First-principles data

formula, system, method, remark, "solute binding energy relative to a substitutional site in bulk Cu, negative if bound [eV]"
In at the Σ5 (001) twist grain boundary in fcc Cu, "substituting on the most compressed Cu site, one solute atom per 0.64 nm²", r²SCAN, this method missed its lab check, -0.67